Simulation summary

We ran r2SCAN on LaTeF in P63mc and found that its theoretical density is 5.601 g cm⁻³, its average nearest-neighbor distance is 2.759 Å, its lattice constant a is 4.331 Å, its unit-cell parameter c is 10.42 Å and its mean La–neighbor distance (3 nearest neighbors) is 2.541 Å.
When inverse perovskite Ti3InC is calculated with PBEsol, the theoretical density is 6.069 g cm⁻³, the average nearest-neighbor distance is 2.273 Å, the lattice constant a is 4.198 Å and the mean In–neighbor distance (12 nearest neighbors) is 2.969 Å. Experimentally, it has a = 4.199 Å (perovskite).
We ran r2SCAN on In4AsPSb2 in Pc (2/2 superlattice) and found that its theoretical density is 5.402 g cm⁻³, its average nearest-neighbor distance is 2.653 Å, its lattice constant a is 7.710 Å, its unit cell dimension b is 8.892 Å, its unit-cell parameter c is 7.686 Å and its lattice angle β of the conventional cell is 109.3 °.
When Mg6SSe5 in Cm is calculated with r2SCAN, the theoretical density is 3.102 g cm⁻³, the average nearest-neighbor distance is 2.531 Å, the lattice constant a is 21.74 Å, the unit cell dimension b is 4.182 Å, the unit-cell parameter c is 6.743 Å and the lattice angle β of the conventional cell is 90.02 °.
We ran r2SCAN on A15 Nb3Ge in Pm-3n and found that its theoretical density is 8.569 g cm⁻³, its average nearest-neighbor distance is 2.648 Å, its lattice constant a is 5.145 Å and its mean Ge–neighbor distance (12 nearest neighbors) is 2.876 Å. Experiment gives it a density of 8.47 g/cm³ (β-W type, X-ray density) and a = 5.166 Å (β-W).
When MnFeCo2Pt2Ni2 in Pmmm (1/1 superlattice) is calculated with PBE, the theoretical density is 12.12 g cm⁻³, the average nearest-neighbor distance is 2.584 Å, the lattice constant a is 3.672 Å, the unit cell dimension b is 3.733 Å, the unit-cell parameter c is 7.357 Å and the mean Mn–neighbor distance (12 nearest neighbors) is 2.629 Å.
When InGaAl4P2As4 in Pmm2 (1/1 superlattice) is calculated with PBE, the theoretical density is 3.850 g cm⁻³, the average nearest-neighbor distance is 2.433 Å, the lattice constant a is 4.056 Å, the unit cell dimension b is 12.15 Å, the unit-cell parameter c is 5.722 Å and the mean Ga–neighbor distance (4 nearest neighbors) is 2.472 Å.
We ran PBEsol on LiTaNCl in P-6m2 and found that its theoretical density is 7.432 g cm⁻³, its average nearest-neighbor distance is 2.225 Å, its lattice constant a is 3.044 Å, its unit-cell parameter c is 13.22 Å and its mean Ta–neighbor distance (6 nearest neighbors) is 2.358 Å.